Relaxed structures from a DFT study of interstitial Ga at the perfect screw dislocation in Si (Fd-3m)

They can include metastable forms and reference structures, such as a clean host or a free molecule. Learned potentials proposed many of the starting structures, and made any amorphous part.

The defect in the dipole's cell (GaSi576, charge +1), relaxed in r2SCAN:
577
Lattice="20.3435 -18.8596 1.9249 19.8426 18.8596 -1.9245 0 0 15.3992" pbc="T T T"
Si 28.883 9.82 -0.951
Si 13.282 8.961 -0.691
Si 26.651 9.072 -0.726
Si 13.277 6.606 -0.625
Si 15.503 9.764 -0.553
Si 24.41 13.011 -0.573
Si 17.762 5.873 -0.458
Si 24.435 5.925 -0.521
Si 19.972 9.037 -0.491
Si 22.192 9.844 -0.531
Si 15.505 12.121 -0.525
Si 22.188 12.202 -0.484
Si 19.979 6.681 -0.445
Si 17.721 12.929 -0.45
Si 17.788 3.52 -0.316
Si 17.702 15.286 -0.323
Si 19.913 16.103 -0.297
Si 15.733 0.364 -0.025
Si 39.068 0.384 0.001
Si 19.854 18.454 -0.05
Si 13.568 -0.452 0.051
Si 5.596 0.443 0.079
Si 24.638 -3.513 0.398
Si 13.502 -2.81 0.362
Si 28.798 0.475 0.365
Si 5.487 2.787 0.356
Si 34.543 3.509 0.447
Si 26.855 -2.705 0.544
Si 11.317 -3.699 0.646
Si 7.718 3.51 0.607
Si 11.303 -6.017 0.72
Si 32.129 2.692 0.688
Si 7.709 5.884 0.703
Si 29.141 -6.67 0.839
Si 29.994 6.678 0.853
Si 30.013 9.037 0.925
Si 9.051 -6.681 1.047
Si 9.923 9.015 0.97
Si 9.924 6.652 1.05
Si 31.358 -5.906 1.181
Si 27.742 6.007 1.199
Si 12.16 9.756 1.189
Si 25.541 9.853 1.245
Si 31.348 -3.53 1.278
Si 27.691 3.696 1.29
Si 14.407 5.842 1.347
Si 25.542 12.217 1.303
Si 6.762 -2.663 1.378
Si 12.202 2.677 1.351
Si 16.631 6.64 1.441
Si 23.319 6.708 1.413
Si 16.626 8.995 1.387
Si 23.315 9.065 1.377
Si 18.845 9.803 1.431
Si 14.377 12.91 1.381
Si 4.544 -3.486 1.499
Si 33.581 -2.806 1.505
Si 14.422 3.485 1.494
Si 21.101 5.902 1.487
Si 18.838 12.159 1.47
Si 21.056 12.966 1.463
Si 10.284 -0.548 1.604
Si 18.912 2.733 1.642
Si 25.532 2.799 1.565
Si 21.122 3.546 1.623
Si 21.03 15.32 1.6
Si 33.489 -0.454 1.823
Si 23.333 -0.383 1.929
Si 35.712 0.348 1.901
Si 2.199 0.417 1.903
Si 12.403 0.354 1.886
Si 18.987 0.384 1.909
Si 25.496 0.435 1.86
Si 16.78 -0.431 1.958
Si 6.676 -0.338 2.026
Si 19.172 -16.125 2.181
Si 21.379 -15.302 2.199
Si 21.275 -3.541 2.213
Si 16.83 -2.783 2.188
Si 21.349 -12.947 2.332
Si 19.084 -6.7 2.34
Si 14.617 -3.586 2.292
Si 23.486 -2.726 2.259
Si 35.675 2.681 2.291
Si 4.365 3.577 2.283
Si 16.879 -12.222 2.379
Si 23.568 -12.145 2.407
Si 16.869 -9.858 2.426
Si 23.565 -9.788 2.441
Si 19.094 -9.058 2.383
Si 14.629 -5.94 2.422
Si 21.304 -5.895 2.351
Si 14.631 -12.983 2.468
Si 25.787 -6.628 2.516
Si 10.152 -2.771 2.513
Si 12.406 -9.083 2.626
Si 25.785 -8.983 2.579
Si 12.413 -6.735 2.633
Si 28.032 -3.496 2.586
Si 28.025 -5.864 2.704
Si 8.813 2.869 2.654
Si 31.025 3.59 2.717
Si 31.123 5.933 2.734
Si 28.793 0.546 2.85
Si 8.709 0.563 2.931
Si 28.883 9.837 2.908
Si 7.931 -5.864 3.038
Si 11.057 5.848 3.043
Si 32.506 -6.752 3.103
Si 28.808 2.863 3.132
Si 7.944 -3.495 3.155
Si 30.242 -2.773 3.224
Si 11.06 3.482 3.183
Si 13.282 6.632 3.23
Si 26.648 6.739 3.173
Si 13.276 8.993 3.164
Si 26.65 9.09 3.159
Si 24.43 5.935 3.339
Si 15.503 9.775 3.293
Si 22.189 9.838 3.316
Si 15.498 12.131 3.317
Si 24.406 13.001 3.266
Si 34.711 -3.59 3.429
Si 17.756 5.863 3.388
Si 19.974 6.675 3.4
Si 19.969 9.031 3.355
Si 22.186 12.195 3.362
Si 17.716 12.935 3.401
Si 36.925 -2.792 3.541
Si 3.395 -2.718 3.48
Si 15.561 2.696 3.476
Si 17.777 3.508 3.529
Si 24.423 3.579 3.478
Si 17.698 15.29 3.529
Si 22.223 2.767 3.579
Si 19.907 16.105 3.557
Si 26.755 -0.346 3.739
Si 3.243 -0.378 3.817
Si 36.882 -0.44 3.781
Si 15.604 0.355 3.832
Si 22.285 0.416 3.84
Si 39.086 0.384 3.829
Si 19.837 18.455 3.822
Si 13.379 -0.458 3.933
Si 20.097 -0.403 3.865
Si 5.407 0.438 3.896
Si 32.479 0.364 3.855
Si 22.5 -16.093 4.098
Si 18.041 -15.338 4.134
Si 17.949 -3.567 4.129
Si 20.16 -2.754 4.108
Si 24.63 -3.49 4.247
Si 13.488 -2.802 4.211
Si 30.372 -0.557 4.16
Si 5.476 2.796 4.207
Si 18.007 -12.984 4.28
Si 24.688 -12.93 4.334
Si 20.229 -12.177 4.266
Si 20.219 -9.82 4.309
Si 15.753 -6.72 4.335
Si 22.435 -6.658 4.301
Si 17.971 -5.921 4.259
Si 34.511 3.496 4.252
Si 15.755 -9.076 4.368
Si 22.442 -9.017 4.351
Si 24.657 -5.852 4.397
Si 26.849 -2.672 4.369
Si 32.295 2.682 4.407
Si 13.525 -12.218 4.454
Si 26.91 -12.149 4.506
Si 13.532 -9.867 4.508
Si 26.909 -9.795 4.519
Si 11.256 -3.522 4.46
Si 7.659 3.686 4.493
Si 11.262 -5.895 4.558
Si 7.669 6.004 4.568
Si 29.144 -6.688 4.692
Si 29.989 6.688 4.729
Si 29.138 -9.046 4.765
Si 9.928 9.023 4.821
Si 30.006 9.045 4.783
Si 9.047 -6.661 4.906
Si 9.921 6.665 4.895
Si 31.398 -6.027 5.014
Si 31.408 -3.708 5.086
Si 27.781 5.896 5.051
Si 12.157 9.77 5.066
Si 25.521 9.886 5.099
Si 6.771 -2.695 5.198
Si 12.212 2.648 5.228
Si 27.771 3.52 5.172
Si 14.407 5.828 5.193
Si 16.628 8.99 5.229
Si 23.306 9.07 5.23
Si 25.525 12.236 5.16
Si 14.383 12.9 5.238
Si 4.551 -3.502 5.335
Si 14.431 3.466 5.348
Si 21.091 5.907 5.338
Si 16.63 6.633 5.288
Si 23.308 6.713 5.266
Si 18.848 9.8 5.279
Si 18.844 12.158 5.315
Si 21.063 12.969 5.31
Si 33.593 -2.816 5.359
Si 25.548 2.787 5.405
Si 21.042 15.325 5.443
Si 8.689 0.532 5.452
Si 18.896 2.735 5.492
Si 21.102 3.552 5.476
Si 33.664 -0.456 5.677
Si 6.57 -0.372 5.731
Si 18.965 0.384 5.737
Si 25.675 0.442 5.678
Si 16.776 -0.434 5.762
Si 23.453 -0.375 5.771
Si 2.199 0.415 5.8
Si 35.828 0.359 5.758
Si 12.3 0.324 5.879
Si 19.17 -16.127 6.02
Si 21.381 -15.312 6.043
Si 16.823 -2.784 6.029
Si 14.612 -3.591 6.138
Si 21.285 -3.53 6.067
Si 23.5 -2.717 6.119
Si 35.679 2.7 6.097
Si 4.362 3.575 6.136
Si 21.354 -12.956 6.178
Si 16.883 -12.206 6.227
Si 19.099 -9.047 6.234
Si 19.091 -6.692 6.194
Si 21.311 -5.886 6.203
Si 14.661 -13.006 6.326
Si 23.573 -12.153 6.256
Si 16.877 -9.849 6.277
Si 23.564 -9.797 6.289
Si 14.628 -5.944 6.264
Si 25.791 -9.016 6.421
Si 12.404 -6.721 6.437
Si 25.783 -6.654 6.359
Si 28.003 -3.506 6.409
Si 8.821 2.754 6.36
Si 31.106 3.49 6.442
Si 12.399 -9.077 6.454
Si 28.008 -5.872 6.546
Si 10.162 -2.88 6.507
Si 31.132 5.86 6.566
Si 30.357 -0.589 6.668
Si 10.265 -0.575 6.783
Si 28.878 9.832 6.76
Si 7.913 -5.857 6.898
Si 30.254 -2.897 6.931
Si 11.04 5.842 6.886
Si 32.502 -6.735 6.999
Si 7.914 -3.493 7.034
Si 11.027 3.476 7.006
Si 26.639 6.737 6.974
Si 13.284 8.956 7.005
Si 26.646 9.085 6.976
Si 28.902 2.754 7.088
Si 13.277 6.603 7.073
Si 15.506 9.754 7.138
Si 24.407 13.017 7.129
Si 17.76 5.874 7.241
Si 24.427 5.93 7.181
Si 19.97 9.038 7.209
Si 22.19 9.846 7.17
Si 15.511 12.107 7.159
Si 22.186 12.204 7.216
Si 17.723 12.924 7.248
Si 34.715 -3.607 7.275
Si 3.415 -2.719 7.321
Si 15.575 2.705 7.337
Si 24.431 3.575 7.322
Si 19.977 6.682 7.256
Si 36.922 -2.793 7.398
Si 22.223 2.767 7.416
Si 17.784 3.521 7.387
Si 17.708 15.28 7.371
Si 19.916 16.099 7.4
Si 32.394 0.309 7.555
Si 22.282 0.414 7.646
Si 19.852 18.45 7.647
Si 3.371 -0.377 7.675
Si 20.077 -0.403 7.692
Si 26.658 -0.372 7.719
Si 36.883 -0.444 7.663
Si 15.733 0.364 7.676
Si 39.069 0.383 7.7
Si 13.568 -0.451 7.752
Si 5.595 0.441 7.779
Si 22.496 -16.091 7.954
Si 18.044 -15.335 7.975
Si 17.94 -3.563 7.976
Si 20.152 -2.753 7.955
Si 28.779 0.53 7.99
Si 18.016 -12.982 8.121
Si 20.233 -12.175 8.11
Si 17.964 -5.918 8.108
Si 24.64 -3.505 8.1
Si 13.502 -2.809 8.062
Si 5.488 2.785 8.054
Si 34.524 3.479 8.074
Si 24.69 -12.929 8.192
Si 20.223 -9.82 8.156
Si 15.75 -9.077 8.217
Si 22.444 -9.018 8.198
Si 15.744 -6.72 8.185
Si 22.435 -6.662 8.15
Si 24.658 -5.863 8.243
Si 26.861 -2.698 8.241
Si 32.313 2.636 8.194
Si 13.52 -12.223 8.289
Si 11.316 -3.696 8.347
Si 7.718 3.508 8.306
Si 26.904 -12.129 8.404
Si 13.521 -9.858 8.351
Si 26.906 -9.779 8.396
Si 11.302 -6.014 8.423
Si 7.708 5.882 8.402
Si 29.141 -6.676 8.537
Si 29.142 -9.039 8.617
Si 30.006 6.679 8.555
Si 30.017 9.038 8.628
Si 9.923 6.648 8.75
Si 9.922 9.01 8.669
Si 9.049 -6.672 8.752
Si 31.358 -5.915 8.879
Si 27.74 3.69 8.944
Si 27.755 6.01 8.88
Si 12.16 9.745 8.886
Si 25.538 9.86 8.947
Si 31.352 -3.541 8.971
Si 14.407 5.842 9.047
Si 25.54 12.222 9.004
Si 6.762 -2.663 9.079
Si 12.2 2.678 9.052
Si 16.63 6.64 9.141
Si 23.317 6.71 9.118
Si 16.625 8.996 9.087
Si 23.313 9.067 9.079
Si 18.844 9.802 9.133
Si 14.389 12.869 9.07
Si 4.542 -3.482 9.2
Si 33.591 -2.835 9.201
Si 25.557 2.796 9.245
Si 14.42 3.485 9.196
Si 21.099 5.903 9.189
Si 18.838 12.157 9.171
Si 21.055 12.966 9.164
Si 10.283 -0.547 9.304
Si 18.909 2.735 9.345
Si 21.119 3.547 9.328
Si 21.03 15.319 9.3
Si 33.498 -0.495 9.477
Si 23.333 -0.38 9.628
Si 35.71 0.347 9.587
Si 2.198 0.415 9.603
Si 12.403 0.355 9.586
Si 18.987 0.385 9.612
Si 25.498 0.437 9.556
Si 16.78 -0.43 9.659
Si 6.675 -0.338 9.726
Si 19.174 -16.124 9.861
Si 21.38 -15.302 9.891
Si 21.277 -3.538 9.912
Si 16.83 -2.783 9.889
Si 35.7 2.695 9.914
Si 21.351 -12.948 10.028
Si 19.087 -6.697 10.039
Si 14.618 -3.586 9.992
Si 23.488 -2.722 9.96
Si 4.365 3.575 9.981
Si 16.884 -12.214 10.068
Si 23.569 -12.145 10.105
Si 16.875 -9.856 10.123
Si 23.565 -9.788 10.139
Si 19.097 -9.053 10.08
Si 14.63 -5.94 10.121
Si 21.306 -5.892 10.05
Si 14.661 -13.019 10.158
Si 25.787 -6.628 10.214
Si 10.151 -2.769 10.214
Si 31.102 3.501 10.195
Si 12.409 -9.084 10.324
Si 25.785 -8.983 10.277
Si 12.415 -6.736 10.332
Si 28.033 -3.499 10.283
Si 28.025 -5.868 10.401
Si 8.811 2.869 10.355
Si 31.151 5.862 10.405
Si 28.795 0.566 10.507
Si 8.708 0.564 10.632
Si 28.889 9.831 10.609
Si 7.93 -5.86 10.743
Si 11.056 5.848 10.744
Si 32.509 -6.767 10.797
Si 28.878 2.872 10.787
Si 26.656 9.084 10.847
Si 7.944 -3.493 10.858
Si 30.245 -2.783 10.915
Si 11.058 3.482 10.885
Si 13.281 6.63 10.932
Si 26.656 6.731 10.864
Si 13.275 8.992 10.865
Si 24.437 5.933 11.038
Si 15.503 9.77 10.997
Si 22.188 9.838 11.018
Si 15.5 12.124 11.023
Si 24.405 13.001 10.968
Si 34.737 -3.647 11.095
Si 17.754 5.866 11.09
Si 19.973 6.675 11.102
Si 19.968 9.031 11.057
Si 22.185 12.195 11.064
Si 17.716 12.933 11.102
Si 36.93 -2.802 11.236
Si 3.394 -2.717 11.182
Si 15.56 2.697 11.177
Si 17.775 3.51 11.231
Si 24.454 3.577 11.175
Si 17.697 15.289 11.23
Si 22.242 2.768 11.272
Si 19.907 16.103 11.258
Si 26.768 -0.337 11.429
Si 3.242 -0.377 11.518
Si 36.876 -0.445 11.463
Si 32.515 0.289 11.526
Si 15.604 0.356 11.533
Si 22.295 0.419 11.544
Si 39.083 0.375 11.53
Si 19.837 18.453 11.524
Si 13.379 -0.458 11.633
Si 20.104 -0.401 11.566
Si 5.407 0.438 11.597
Si 22.501 -16.095 11.791
Si 18.06 -15.336 11.817
Si 17.951 -3.566 11.828
Si 20.162 -2.752 11.808
Si 30.368 -0.556 11.826
Si 24.635 -3.485 11.946
Si 13.488 -2.802 11.911
Si 5.473 2.796 11.907
Si 34.575 3.525 11.877
Si 18.015 -12.981 11.968
Si 24.686 -12.931 12.033
Si 20.234 -12.174 11.962
Si 20.223 -9.817 12.006
Si 22.445 -9.014 12.049
Si 15.754 -6.721 12.033
Si 22.438 -6.655 12
Si 17.973 -5.921 11.958
Si 32.337 2.666 11.958
Si 13.537 -12.233 12.124
Si 15.757 -9.077 12.063
Si 24.661 -5.848 12.096
Si 26.856 -2.666 12.064
Si 26.909 -12.152 12.205
Si 13.537 -9.879 12.202
Si 26.907 -9.799 12.218
Si 11.256 -3.522 12.16
Si 7.657 3.686 12.194
Si 11.263 -5.896 12.257
Si 7.668 6.004 12.269
Si 29.14 -6.696 12.39
Si 30.013 6.651 12.402
Si 29.135 -9.052 12.464
Si 9.926 9.023 12.522
Si 30.02 9.017 12.474
Si 9.049 -6.665 12.608
Si 9.92 6.665 12.596
Si 31.395 -6.05 12.706
Si 27.793 5.892 12.734
Si 31.405 -3.737 12.771
Si 27.828 3.536 12.83
Si 12.157 9.77 12.767
Si 25.527 9.874 12.795
Si 6.771 -2.693 12.9
Si 12.211 2.648 12.929
Si 14.406 5.829 12.895
Si 16.626 8.994 12.937
Si 23.31 9.066 12.929
Si 25.528 12.228 12.857
Si 14.383 12.895 12.946
Si 4.55 -3.502 13.037
Si 33.615 -2.924 13.019
Si 14.43 3.467 13.049
Si 21.095 5.906 13.036
Si 16.629 6.636 12.992
Si 23.312 6.709 12.965
Si 18.847 9.802 12.981
Si 18.843 12.159 13.018
Si 21.062 12.97 13.011
Si 25.595 2.797 13.097
Si 21.04 15.326 13.146
Si 8.69 0.532 13.152
Si 18.904 2.735 13.188
Si 21.114 3.551 13.17
Si 33.68 -0.591 13.348
Si 6.571 -0.37 13.432
Si 18.968 0.384 13.436
Si 25.705 0.451 13.384
Si 16.778 -0.434 13.461
Si 23.475 -0.367 13.472
Si 35.821 0.341 13.456
Si 2.199 0.415 13.502
Si 12.299 0.324 13.579
Si 19.185 -16.133 13.699
Si 21.391 -15.311 13.74
Si 16.824 -2.783 13.729
Si 14.613 -3.591 13.837
Si 21.29 -3.526 13.766
Si 23.507 -2.712 13.818
Si 35.734 2.725 13.775
Si 4.361 3.576 13.838
Si 21.354 -12.955 13.877
Si 16.897 -12.197 13.918
Si 19.104 -9.043 13.932
Si 19.094 -6.687 13.892
Si 21.314 -5.882 13.902
Si 14.674 -12.986 14.01
Si 23.574 -12.152 13.956
Si 16.882 -9.841 13.974
Si 23.565 -9.796 13.989
Si 14.63 -5.945 13.962
Si 12.404 -9.081 14.145
Si 25.792 -9.015 14.12
Si 12.406 -6.725 14.133
Si 25.784 -6.652 14.058
Si 28.008 -3.501 14.108
Si 33.293 2.154 14.113
Si 8.82 2.755 14.06
Si 31.105 3.507 14.076
Si 28.011 -5.869 14.243
Si 10.162 -2.881 14.206
Si 30.311 -0.603 14.341
Si 31.164 5.872 14.267
Si 10.265 -0.576 14.483
Si 7.914 -5.859 14.597
Si 30.272 -2.911 14.618
Si 11.04 5.844 14.586
Si 32.5 -6.735 14.701
Si 7.914 -3.495 14.734
Si 11.027 3.477 14.706
Si 26.65 6.723 14.671
Ga 28.867 2.704 14.824
Si 34.714 -3.613 14.986
Si 3.414 -2.719 15.022
Si 15.578 2.705 15.035
Si 24.448 3.57 15.012
Si 36.919 -2.792 15.097
Si 22.236 2.767 15.109
Si 32.388 0.183 15.233
Si 22.29 0.415 15.343
Si 3.373 -0.376 15.376
Si 20.083 -0.402 15.389
Si 26.671 -0.381 15.436
Si 36.88 -0.44 15.371
Si 22.493 -16.092 15.657
Si 18.113 -15.308 15.67
Si 17.943 -3.56 15.675
Si 20.155 -2.751 15.653
Si 18.019 -12.962 15.822
Si 20.24 -12.169 15.811
Si 22.434 -6.663 15.85
Si 17.968 -5.915 15.807
Si 24.689 -12.928 15.893
Si 20.224 -9.816 15.856
Si 15.758 -9.069 15.915
Si 22.445 -9.017 15.898
Si 15.748 -6.714 15.885
Si 24.656 -5.868 15.943
Si 13.532 -12.198 15.974
Si 26.904 -12.128 16.104
Si 13.53 -9.839 16.05
Si 26.907 -9.777 16.096
Si 29.143 -9.035 16.317
